DFT results

SnSe in #11 (under uniaxial strain of -2% in the [100] direction) was studied in SOGGA, where its computed band gap equals 0.33 eV. As measured, unstrained SnSe (phase not stated) has a band gap of 0.9 eV (indirect, bulk).

Within HSE06, GdNbS4 in C2/c is found to have a computed band gap of 0.72 eV.

NiIr7 in #225 (under uniaxial strain of +3% in the [110] direction) was studied in r2SCAN, where its total magnetic moment per atom equals 0.32 μB/atom.

Within LDA, TaNb2CN2 in P-3m1 is found to have an average DOS within approximately ±0.2 eV of the Fermi level of 0.429 states/eV per atom.

Within GW (G0W0@PBEsol), TiC in #65 is found to have an average DOS within approximately ±0.2 eV of the Fermi level of 0.255 states/eV per atom and a Fermi-surface average of vF of 5.337 10⁵ m/s.

AlAs in #205 (at the lattice parameters of GaAs) was studied in GFN1-xTB (tight binding), where its bulk modulus K equals 32 GPa. Experimentally, unstrained AlAs (zincblende, F-43m) has a bulk modulus of 74 GPa.

Within r2SCAN, NbS in #187 (+1.5% (0001) biaxial strain) is found to have an average DOS within approximately ±0.2 eV of the Fermi level of 0.629 states/eV per atom, a Fermi-surface average of vF of 5.500 10⁵ m/s, an energy difference ΔE with respect to the unstrained lattice of 7.224 meV/atom and an average in-plane stress (tensile positive) of 4.682 GPa.

Within HSE06, AlZnBa2 in #44 (-1.5% (100) biaxial strain) is found to have a mean atomic volume of 32.5 A^3/atom.

Within PBEsol, Co7Ti in #225 is found to have a total magnetic moment per atom of 1.03 μB/atom.

Within rev-vdW-DF2, MoTaS4 in P-6m2 is found to have a mean atomic volume of 18.6 A^3/atom.

Within PBEsol, Cd2Pb3Se5 in #166 (remark: without LO-TO splitting) is found to have a top zone-centre optical mode of 155 1/cm.

Within HSEsol, RuPd in #164 is found to have a mean atomic volume of 13.7 A^3/atom.

InSeO3H in #2 was studied in B1WC, where its computed Eg (direct) equals 3.665 eV.

Zn4AuAgPd6 in #139 was studied in PET-OMat-S (machine-learned potential), where its heat of formation equals -0.45 eV/atom.

Within SG4, Pt2PdSb2 in #166 (under uniaxial strain of -1% in the [11-20] direction) is found to have a mean atomic volume of 19.4 A^3/atom.

Within TM, ordered Al0.5Ga0.5B2 in #71 is found to have an average DOS within approximately ±0.4 eV of the Fermi level of 0.139 states/eV per atom.